Computed values

We ran harmonic transition-state theory on RPBE//rev-vdW-DF2 on the reaction N(CH3)2* → CH3NCH2* + H* on Al/Ir-terminated IrAl(110) and found that its log10(k_1/s⁻¹), forward step, T = 200 °C is 8.8, its log10(k_1/s⁻¹), forward step, T = 300 °C is 9.5, its log10(k_1/s⁻¹), forward step, T = 400 °C is 10.0 and its common logarithm of the rate constant of the back reaction in s⁻¹ per site, at 300 °C and unit coverages is 4.5. We ran HSE06 ΔSCF on r2SCAN+rVV10 geometries on a Cl atom (in Cl3Si; bonded to Si; one of 3 alike) of the adsorbed product of the step O-H* + Si(nPr)Cl3 → O-SiCl3* + C3H8 on non-crystalline SiO2 carrying 4.1 OH per nm² of surface (adsorption density 0.69 nm⁻²) (remark: not checked against measurements; one small patch, and a learned potential made the glass; the surface is metastable, as it has a lower form; the product may have lower forms) and found that its core-level Cl 2p3/2 binding-energy shift (relative to Cl bonded to Si in gaseous Si(nPr)Cl3) is 0.10 eV. When CHNH2* → NH2* + CH* on Al-terminated Al3Ta(110) is calculated with rev-vdW-DF2, the C–N distance in the transition state, breaking bond is 2.14 Å, the magnitude of the TS imaginary frequency with the slab atoms held fixed is 325 cm-1, the Bader charge on the adsorbate in the transition state (net) is -1.84 e and the ZPVE correction to the forward barrier height is -0.11 eV. We ran optB88-vdW//r2SCAN+rVV10 on the reaction Si3H8 → SiH(SiH3)2* + H* on buckled-dimer p(2×2) phase of the clean (100) face of silicon (supercell area of 1.18 nm²) (remark: not checked against measurements) and found that its reaction energy to the adsorbed products, relative to the separated reactants is -2.36 eV.